DFT results

(22-49)[1-100] symmetric tilt grain boundary of hcp Ru; r²SCAN; min. Ru-Ru interatomic distance, d_min: 2.28 Å